First-principles data

compound; symmetry; theory; result
AsBi3Te6; R3m; r2SCAN+D3(BJ); lowest optical phonon at the zone centre (negative if imaginary) 12.40 cm⁻¹
AgCu5; P4/mmm; DFT (PBEsol); "lowest optical phonon at the zone centre (negative if imaginary) 81.09 cm⁻¹; resistivity from phonons at 300 K (in the basal plane) 2.153 μΩ cm; resistivity from phonons at 300 K (along c) 2.198 μΩ cm; electron-phonon coupling constant λ 0.140; electrons' mean free path at 300 K 35.18 nm"